We ran PBEsol ΔSCF on HSE06 geometries on a Si atom (bonded to 4 O at 1.53 to 1.78 Å; 2.6 Å from the defect's centre; 3.3 Å into the amorphous SiO2 from the interface) at an O vacancy (charge +2; 3.0 Å into the amorphous SiO2 from the interface) in a stack of o-Hf0.5Zr0.5O2(100)/a-SiO2 heterostructure (remark: atoms' shifts narrowly missed their lab check; one small model of the interface; the alloy is an ordered stand-in; the frozen core made Si's shifts 12% too large in test molecules) and found that its E_B(Si 2p, with defect) − E_B(Si 2p, same atom without defect) is 1.87 eV, its Si 2p chemical shift due to initial-state effects, relative to the same atom in the defect-free system is 1.91 eV and its final-state (screening) contribution to the Si 2p binding energy shift relative to the same atom in the defect-free structure is -0.04 eV.
When a Si atom (bonded to 4 O at 1.60 to 1.64 Å; 7.4 Å from the defect's centre; 1.5 Å into the amorphous SiO2 from the other interface) at interstitial H (charge +1; 5.7 Å into the amorphous SiO2 from the interface) in a stack of amorphous HfO2/amorphous SiO2 heterostructure is calculated with r²SCAN ΔSCF on HSE06 geometries (remark: atoms' shifts narrowly missed their lab check; one small model of the interface; the frozen core made Si's shifts 12% too large in test molecules), the E_B(Si 2p, with defect) − E_B(Si 2p, same atom without defect) is 0.26 eV.
We ran PBEsol ΔSCF on HSE06 geometries on a Si atom (bonded to 3 O at 1.62 to 1.67 Å and 1 Si at 2.42 Å; 1.3 Å from the defect's centre; 1.1 Å into the amorphous SiO2 from the SiO2/Hf0.5Zr0.5O2 interface nearest the channel's lower face) at an O vacancy (charge 0; 2.3 Å into the amorphous SiO2 from the SiO2/Hf0.5Zr0.5O2 interface nearest the channel's lower face) in a stack of Hf0.5Zr0.5O2/SiO2 bilayer on (001) silicon (remark: atoms' shifts narrowly missed their lab check; one small model of the interface; includes a wider rearrangement of the stack; the frozen core made Si's shifts 12% too large in test molecules) and found that its E_B(Si 2p, with defect) − E_B(Si 2p, same atom without defect) is -1.01 eV, its Si 2p chemical shift due to initial-state effects, relative to the same atom in the defect-free system is -0.64 eV and its final-state (screening) contribution to the Si 2p binding energy shift relative to the same atom in the defect-free structure is -0.37 eV.
We ran HSE06 ΔSCF on a Si atom (bonded to 1 H at 1.51 Å, 1 O at 1.65 Å and 2 Si at 2.39 to 2.42 Å; bonded to the added H; 0.1 Å into the Si from the interface) at an O vacancy with added 2 H (charge 0; at the interface) in a stack of HfO2 on Si(001) (remark: atoms' shifts narrowly missed their lab check; one small model of the interface; the frozen core made Si's shifts 12% too large in test molecules) and found that its E_B(Si 2p, with defect) − E_B(Si 2p, same atom without defect) is -0.60 eV.
We ran HSE06 ΔSCF on a Si atom (bonded to 1 H at 1.67 Å and 4 Si at 2.34 to 2.47 Å; bonded to the added H; 6.5 Å into the Si from the interface) at interstitial H (charge -1; 7.4 Å into the Si from the interface) in a stack of Si4O5N2 layer on the (001) surface of silicon (remark: atoms' shifts narrowly missed their lab check; one small model of the interface; the frozen core made Si's shifts 12% too large in test molecules) and found that its Si 2p BE shift (zero at the mean line inside defect-free Si) is -0.48 eV.
When a Si atom (bonded to 2 O at 1.63 to 1.66 Å, 1 N at 1.72 Å and 1 Si at 2.30 Å; 1.4 Å from the defect's centre; 0.5 Å into the amorphous SiO2 from the interface) at an O vacancy (charge 0; 0.2 Å into the amorphous SiO2 from the interface) in a stack of SiO2 on Si3N4 is calculated with PBEsol ΔSCF on HSE06 geometries (remark: atoms' shifts narrowly missed their lab check; one small model of the interface; the frozen core made Si's shifts 12% too large in test molecules; includes this model's interface dipole), the Si 2p core-electron binding energy shift (ΔCEBE), zeroed at the interior average of the amorphous Si3N4 film without the defect is 0.27 eV, the Si 2p core-level shift in the initial-state approximation, relative to the average for atoms inside the amorphous Si3N4 in the absence of the defect is 0.07 eV and the ΔBE(Si 2p), final-state component, w.r.t. avg. BE inside defect-free a-Si3N4 is 0.20 eV.
When a Si atom (bonded to 3 Si at 2.34 to 2.40 Å and 1 Al at 2.38 Å; bonded to the added Al; 1.7 Å into the Si from the Si/SiO2 interface at the channel's upper face) at a Si dangling bond (backed by two Si and one O) with Al in place of the Si (charge 0; 0.7 Å into the Si from the Si/SiO2 interface at the channel's upper face) in a stack of HfO2/SiO2 on Si(001) is calculated with r²SCAN ΔSCF on HSE06 geometries (remark: atoms' shifts narrowly missed their lab check; one small model of the interface; the frozen core made Si's shifts 12% too large in test molecules), the Si 2p BE shift (zero at the mean line inside defect-free Si) is -0.40 eV.
We ran r²SCAN ΔSCF on HSE06 geometries on a Si atom (bonded to 3 O at 1.62 to 1.67 Å and 1 Si at 2.49 Å; 1.3 Å from the defect's centre; 4.6 Å into the amorphous SiO2 from the interface at the C face (000-1) of 4H-SiC) at an O vacancy (charge 0; 4.3 Å into the amorphous SiO2 from the interface at the C face (000-1) of 4H-SiC) in a stack of SiO2/4H-SiC stack with (0001) and (000-1) interfaces (remark: atoms' shifts narrowly missed their lab check; one small model of the interface; the frozen core made Si's shifts 12% too large in test molecules; includes this model's interface dipole) and found that its Si 2p binding energy shift with respect to the average in the interior of defect-free 4H-SiC is 2.18 eV.
When Sc on Ga's site next to Si on Ga's site in wurtzite GaN [P63mc] (charge +1, atom: Si with 4 N at 1.75 to 1.79 Å, part of the defect) is calculated with HSE06 ΔSCF on r²SCAN geometries (remark: such values missed their lab check; the frozen core may make Si's shifts 10 to 20% too large), the Si 2p binding energy minus that of silicon substituting for gallium in charge state +1 is -0.08 eV.
We ran PBEsol ΔSCF on HSE06 geometries on a Si atom (bonded to 4 Si at 2.35 to 2.62 Å; 2.1 Å from the defect's centre; 0.7 Å into the Si from the interface) at a Si vacancy (charge -2; 2.0 Å into the Si from the interface) in a stack of heteroepitaxial Si0.5Ge0.5 on Si(001) constrained to the substrate's in-plane lattice constant (remark: atoms' shifts narrowly missed their lab check; one small model of the interface; the frozen core made Si's shifts 12% too large in test molecules) and found that its E_B(Si 2p, with defect) − E_B(Si 2p, same atom without defect) is -0.73 eV, its Si 2p chemical shift due to initial-state effects, relative to the same atom in the defect-free system is -0.55 eV and its final-state (screening) contribution to the Si 2p binding energy shift relative to the same atom in the defect-free structure is -0.18 eV.
We ran r²SCAN ΔSCF on HSE06 geometries on a Si atom (bonded to 1 H at 1.48 Å and 3 O at 1.62 to 1.64 Å; bonded to the added H; 0.8 Å into the amorphous SiO2 from the interface) at an O vacancy with added H (charge +1; 0.1 Å into the amorphous SiO2 from the interface) in a stack of a-SiO2/a-InGaZnO4 stack (model 2) (remark: atoms' shifts narrowly missed their lab check; one small model of the interface; includes a wider rearrangement of the stack; the frozen core made Si's shifts 12% too large in test molecules) and found that its Si 2p core-electron binding energy shift (ΔCEBE), zeroed at the interior average of the amorphous SiO2 film without the defect is -0.64 eV.
When Si on Al's site next to a vacancy of As in zinc-blende AlAs [F-43m] (charge 0, atom: Si with 3 As at 2.46 Å, part of the defect) is calculated with PBEsol ΔSCF on r²SCAN geometries (remark: such values missed their lab check; one k-point can split like atoms by about 0.3 eV; the frozen core may make Si's shifts 10 to 20% too large), the Si 2p binding energy minus that of silicon substituting for aluminum in charge state +1 is -1.44 eV.
We ran r²SCAN ΔSCF on HSE06 geometries on a Si atom (bonded to 3 O at 1.62 to 1.65 Å and 1 Si at 2.36 Å; 1.2 Å from the defect's centre; 5.0 Å into the amorphous SiO2 from the interface at the N face (000-1) of GaN) at an O vacancy (charge 0; 4.1 Å into the amorphous SiO2 from the interface at the N face (000-1) of GaN) in a stack of GaN capped with SiO2 on its polar surfaces (remark: atoms' shifts narrowly missed their lab check; one small model of the interface; the frozen core made Si's shifts 12% too large in test molecules) and found that its E_B(Si 2p, with defect) − E_B(Si 2p, same atom without defect) is -0.79 eV.
We ran r²SCAN ΔSCF on a defect pair of a silicon atom occupying an aluminum lattice site and a sulfur atom occupying a nitrogen lattice site in 2H-AlN (charge 0, atom: Si with 3 N at 1.81 to 1.82 Å, 2 Al at 2.41 to 2.42 Å and 1 S at 2.50 Å, part of the defect) (remark: such values missed their lab check; the frozen core may make Si's shifts 10 to 20% too large) and found that its Si 2p binding energy minus that of silicon substituting for aluminum in charge state +1 is -2.44 eV, its initial-state contribution to the Si 2p core-level shift relative to substitutional Si on the Al site in charge state +1 is -2.06 eV and its final-state relaxation contribution to the Si 2p BE shift (reference: Si on the Al sublattice at charge +1) is -0.38 eV.
We ran r²SCAN ΔSCF on a selenium atom occupying a carbon lattice site in 4H-SiC (4H polytype, charge +2, on the C site with 4 Si at 1.89 Å, atom: Si with 3 C at 1.83 Å and 1 Se at 2.26 Å, 2.3 Å from the defect) (remark: such values missed their lab check; the frozen core may make Si's shifts 10 to 20% too large) and found that its Si 2p XPS chemical shift vs. the equivalent site in the defect-free crystal is 1.34 eV, its Si 2p BE shift referenced to the mean over Si sites in the pristine host is 1.32 eV, its initial-state contribution to the Si 2p core-level shift relative to the same site in the perfect crystal is 1.37 eV and its ΔE_B(Si 2p) due to final-state effects (vs. the same site in the pristine host) is -0.03 eV.
When Cu on Si's site in zinc-blende SiGe [F-43m] (an ordered alloy, charge -3, atom: Si with 4 Ge at 2.39 to 2.41 Å, 3.9 Å from the defect) is calculated with HSE06 ΔSCF on r²SCAN geometries (remark: such values missed their lab check; one k-point can split like atoms by about 0.3 eV; the frozen core may make Si's shifts 10 to 20% too large), the E_B(Si 2p) − E_B(Si 2p, perfect crystal) is -0.90 eV.
When a defect pair of zinc at a substitutional site and tellurium at a substitutional site in diamond cubic Si [Fd-3m, cubic] (charge 0, atom: Si with 3 Si at 2.34 to 2.36 Å and 1 Te at 2.59 Å, 2.6 Å from the defect) is calculated with r²SCAN ΔSCF (remark: such values missed their lab check; one k-point can split like atoms by about 0.3 eV; the frozen core may make Si's shifts 10 to 20% too large), the E_B(Si 2p) − E_B(Si 2p, perfect crystal) is 0.63 eV, the initial-state contribution to the Si 2p core-level shift relative to the perfect crystal is 0.71 eV and the screening contribution to the Si 2p binding-energy shift with respect to the pristine crystal is -0.08 eV.
When a Si atom (bonded to 1 H at 1.45 Å and 3 O at 1.62 to 1.65 Å; bonded to the added H; 1.9 Å into the amorphous SiO2 from the interface) at a regular Si-Si bond with added 2 H (charge 0; 1.2 Å into the amorphous SiO2 from the interface) in a stack of SiO2 layer on the (001) surface of silicon is calculated with HSE06 ΔSCF (remark: atoms' shifts narrowly missed their lab check; one small model of the interface; the frozen core made Si's shifts 12% too large in test molecules), the E_B(Si 2p, with defect) − E_B(Si 2p, same atom without defect) is 0.37 eV.
When a Si atom (bonded to 1 N at 1.82 Å and 2 Si at 2.36 to 2.45 Å; 3.2 Å from the defect's centre; 1.0 Å into the Si from the interface) at an N vacancy with added H (charge 0; 0.3 Å into the amorphous Si3N4 from the interface) in a stack of Si3N4 layer on the (001) surface of silicon is calculated with r²SCAN ΔSCF on HSE06 geometries (remark: atoms' shifts narrowly missed their lab check; one small model of the interface; atoms move off their sites; the frozen core made Si's shifts 12% too large in test molecules), the E_B(Si 2p, with defect) − E_B(Si 2p, same atom without defect) is -0.81 eV.
When a Si atom (bonded to 3 N at 1.70 to 1.77 Å and 1 Se at 2.30 Å; bonded to the added Se; 2.1 Å into the amorphous Si3N4 from the interface at the metal face (0001) of Al0.25Ga0.75N) at an N dangling bond (backed by two Si and one Al) with Se in place of the N (charge +2; 1.4 Å into the amorphous Si3N4 from the interface at the metal face (0001) of Al0.25Ga0.75N) in a stack of Si3N4 on the polar faces of Al0.25Ga0.75N is calculated with HSE06 ΔSCF (remark: atoms' shifts narrowly missed their lab check; one small model of the interface; includes a wider rearrangement of the stack; its carriers may lie in a trap of the stack's own; a bond of the stack has broken; the frozen core made Si's shifts 12% too large in test molecules), the Si 2p core-electron binding energy shift (ΔCEBE), zeroed at the interior average of the amorphous Si3N4 film without the defect is 0.49 eV.
We ran r²SCAN ΔSCF on HSE06 geometries on a Si atom (bonded to 3 N at 1.76 to 1.85 Å and 1 Si at 2.58 Å; 1.7 Å from the defect's centre; 4.5 Å into the amorphous Si3N4 from the interface at the Ga face (0001) of GaN) at an N vacancy (charge -1; 3.4 Å into the amorphous Si3N4 from the interface at the Ga face (0001) of GaN) in a stack of GaN capped with Si3N4 on its polar surfaces (remark: atoms' shifts narrowly missed their lab check; one small model of the interface; the frozen core made Si's shifts 12% too large in test molecules) and found that its E_B(Si 2p, with defect) − E_B(Si 2p, same atom without defect) is -1.93 eV.
When a Si atom (bonded to 1 O at 1.61 Å, 1 Br at 2.23 Å and 2 Ge at 2.36 to 2.37 Å; bonded to the added Br; 0.4 Å into the Si0.75Ge0.25 from the Si0.75Ge0.25/SiO2 interface at the channel's lower face) at a Si dangling bond (backed by two Ge and one O) with added Br (charge 0; 0.6 Å into the amorphous SiO2 from the Si0.75Ge0.25/SiO2 interface at the channel's lower face) in a stack of HfO2/SiO2 on (001) Si0.75Ge0.25 coherently strained to silicon is calculated with r²SCAN ΔSCF on HSE06 geometries (remark: atoms' shifts narrowly missed their lab check; one small model of the interface; the alloy is an ordered stand-in; the frozen core made Si's shifts 12% too large in test molecules), the ΔE_B(Si 2p) with respect to the mean E_B inside the Si0.75Ge0.25 without the defect is 1.73 eV.
We ran PBEsol ΔSCF on r²SCAN geometries on a defect pair of a tellurium atom occupying an arsenic lattice site and a silicon atom occupying an arsenic lattice site in zincblende GaAs [F-43m, cubic] (charge 0, atom: Si with 4 Ga at 2.36 to 2.38 Å, part of the defect) (remark: such values missed their lab check; one k-point can split like atoms by about 0.3 eV; the frozen core may make Si's shifts 10 to 20% too large; less sure, as charge may have moved towards the hole) and found that its Si 2p binding energy minus that of silicon substituting for gallium in charge state +1 is -2.43 eV.
When a Si atom (bonded to 4 O at 1.58 to 1.65 Å; 3.1 Å from the defect's centre; 6.1 Å into the amorphous SiO2 from the other interface) at an O vacancy (charge +2; 4.8 Å into the amorphous SiO2 from the interface) in a stack of amorphous Al2O3/amorphous SiO2 heterostructure is calculated with PBEsol ΔSCF on HSE06 geometries (remark: atoms' shifts narrowly missed their lab check; one small model of the interface; atoms move off their sites; the frozen core made Si's shifts 12% too large in test molecules), the Si 2p core-electron binding energy shift (ΔCEBE), zeroed at the interior average of the amorphous SiO2 film without the defect is 1.02 eV, the Si 2p core-level shift in the initial-state approximation, relative to the average for atoms inside the amorphous SiO2 in the absence of the defect is 0.99 eV and the ΔBE(Si 2p), final-state component, w.r.t. avg. BE inside defect-free a-SiO2 is 0.03 eV.